Calculated properties

Within detailed balance with unit sticking on rev-vdW-DF2, surface-bound NH$_{3}$ on aluminum-terminated RuAl(100) (remark: this method missed its lab check on binding energies) is found to have a log10 of the thermal desorption rate constant k$_{des}$ in s⁻¹ at 200 °C of 6.5, a log10 of the thermal desorption rate constant k$_{des}$ in s⁻¹ at 300 °C of 8.0 and a log10 of the thermal desorption rate constant k$_{des}$ in s⁻¹ at 400 °C of 9.0.
Within ωB97M-V//ωB97X-D3(BJ), the gas-phase dissociative ionization e⁻ + RuCpMe(CO)2 → RuCpMe(CO) + CO⁺ + 2 e⁻ (remark: not checked against measurements) is found to have a 0 K thermochemical threshold energy of 16.17 eV.
a 4-atom In cluster on bare NiSi(010), in the setting Pnma, whose b is the shortest axis (lowest heaped or upright form) was studied in r2SCAN+rVV10 (remark: the thin slab distorts; the surface is metastable, as it has a lower form), where its shortest In-In bond length in the cluster equals 2.93 Å, its minimum distance to surface Ni atoms equals 2.52 Å, its net Bader charge of the cluster equals 1.02 e, its net spin magnetisation of the cluster by Hirshfeld partitioning equals 0.0 μ_B and its adhesion energy of the cluster to the support, without cluster relaxation energy (positive = attractive) equals 7.48 eV.
Within PBEsol (partly with r2SCAN force constants) + T-matrix and Boltzmann transport, a Ta interstitial in zincblende SiC (q = +3, without phonon-carrier scattering) (remark: the same calculation in r2SCAN missed its lab check on dopants that give free carriers; the defect's scattering is probably a little low; may not be converged in the phonon mesh; rough, as it's largely extrapolated to long waves; from a small supercell, whose images affect the defect strongly; rough, as a distortion around the defect is nearly unstable) is found to have a lattice thermal conductivity at 300 K for a defect concentration of 1 × 10²¹ cm⁻³ of 26.8 W/(m K).
An O atom (neighbours Ga at 1.85 Å (which has 5 O), Ga at 1.93 Å (4 O), In at 2.09 Å (6 O); 3.81 Å from the defect) at interstitial H (charge -1; as H on metal; nearest metals In at 1.8 Å, Ga at 1.9 Å, Ga at 3.2 Å, In at 3.3 Å and Ga at 3.7 Å) in amorphous In-Ga oxide (In:Ga = 1:2) was studied in HSE06 on r2SCAN geometries (remark: such values missed their lab check; a learned potential made the glass; usually not the lowest form at this charge), where its ¹⁷O NMR quadrupolar coupling parameter C_Q equals 6.12 MHz and its η (EFG) equals 0.35.
Within ωB97M-V with measured sublimation enthalpies, the reaction MoCl$_{5}$(g) + 5/2 CH$_{3}$CH(CH$_{3}$)OH(g) → Mo(s) + 5/2 CH$_{3}$C(CH$_{3}$)O(g) + 5 HCl(g) (remark: this method missed its lab check) is found to have a Δ$_{r}$H(298 K) of 0.41 eV.
The reaction N-H* + Si2Cl6 → N-Si(SiCl3)Cl2* + HCl (first ligand exchange; SiCl3 = trichlorosilyl) on dimerized silicon (100)-(2×1) whose dimers each carry one hydrogen atom and one NH$_{2}$ group, the latter always on the same side of the row (A$_{cell}$ = 1.18 nm²) was studied in transition-state theory on rev-vdW-DF2//r2SCAN+rVV10 (remark: r2SCAN+rVV10 missed its lab check on barriers; the products lie above the transition state), where its log_10 k(400 °C) for barrier crossing by the adsorbed reactant (k in s⁻¹) equals 11.8.
Within r²SCAN, Ag on the Ga site in ZnGaInO$_{4}$ (P2/m) (no cation disorder, net spin moment per supercell 0 μB in charge state 0 and 1 μB in charge state -1) (remark: this method missed its lab check) is found to have a trap level E$_{t}$ − E$_{v}$ (0/-) of 0.91 eV and a trap depth E$_{c}$ − E$_{t}$ (0/-) of 0.88 eV.
cerium-doped Pca2_1 HfO$_{2}$ (12.5% of cation sites) with the dopants filling neighbouring cation planes perpendicular to the polar c axis successively (homogeneous switching via polar/spacer layer exchange, stress-free Hf$_{28}$Ce$_{4}$O$_{64}$ cell) was studied in GGA-PBEsol (remark: the same calculation in r2SCAN+rVV10 missed its lab check; another path to the same state is lower; real films switch at far lower fields), where its E$_{c}$,int from the path's maximum slope, forward direction equals 13.8 MV/cm and its intrinsic coercive field for backward switching, from the steepest slope of the energy path equals 13.8 MV/cm.
W$_{5}$Si$_{3}$ (I4/mcm) (J ⟂ [001] within the (110) surface plane, single crystal, Fuchs-Sondheimer-type diffuse surfaces with p = 0) was studied in r2SCAN + a Boltzmann size-effect model (remark: not checked against measurements; its bulk resistivity comes from a calculation that missed its lab check), where its 295 K resistivity of a square nanowire, 5 nm × 5 nm cross-section equals 67.0 μΩ·cm, its 295 K resistivity of a square nanowire, 10 nm × 10 nm cross-section equals 55.5 μΩ·cm and its 295 K resistivity of a square nanowire, 20 nm × 20 nm cross-section equals 50.0 μΩ·cm.
Within binary-encounter-Bethe (BEB) theory on Hartree-Fock orbitals with an ωB97M-V threshold, gaseous GeF2(NH2)2 (name: diaminodifluorogermane) (remark: not checked against measurements) is found to have a total EI cross section (100 eV) of 8.94 Å², a total EI cross section (200 eV) of 7.72 Å², a total EI cross section (500 eV) of 4.85 Å² and a total EI cross section (1000 eV) of 3.02 Å².
Ga on Hf's site in HfZrO4 (Pc) (polar orthorhombic phase, Hf and Zr in alternate (001) planes, charge -2, spin 1/2, about C1 symmetry, nucleus: O with 1 Hf at 2.01 Å, 1 Zr at 2.10 Å and 1 Ga at 2.12 Å, 2.12 Å from the atom with the most spin) was studied in r2SCAN on HSE06 geometries (remark: this charge is never the stable one), where its ¹⁷O quadrupole coupling constant equals 1.93 MHz and its spin density integrated over the atom's Voronoi cell equals 0.046 electrons.